First-principles data

* hexagonal BN, at 0.5 GPa: r2SCAN+rVV10 average electron effective mass 0.52 m_e
* MgTaNbO6 (P-421m), -1.5% biaxial strain in the (100) plane: r2SCAN average electron effective mass 1.66 m_e
* ordered Sc0.75In0.25N (C2/m), +1.5% uniaxial strain along [001], other dimensions held: PBE average electron effective mass 0.41 m_e
* HfSi3O8 (P2), +1.5% biaxial strain in the (001) plane: PBE average electron effective mass 0.48 m_e
* GaBN2 (R3m): PBEsol average electron effective mass 0.43 m_e
* ordered Sc0.5Al0.5N (P4/mmm), -1.5% biaxial strain in the (100) plane: r2SCAN average electron effective mass 0.28 m_e
* defect chalcopyrite ZnGa2S4 (I-4), +2% biaxial strain in the (001) plane: r2SCAN average electron effective mass 0.24 m_e
* GaAlS3 (Cc), +0.75% biaxial strain in the (001) plane: PBE average electron effective mass 0.40 m_e
* Sn3S5Se (P3m1): GLLB-SC average electron effective mass 0.40 m_e
* ScSbSeTe2 (P21/m), -4.5% biaxial strain in the (001) plane: PBEsol (remark: doubtful) average electron effective mass 0.62 m_e
* Pb3S2Se (P-3m1): AM05 (remark: doubtful) average electron effective mass 0.14 m_e
* LuAgAs4O12 (P-1): PBEsol average electron effective mass 0.43 m_e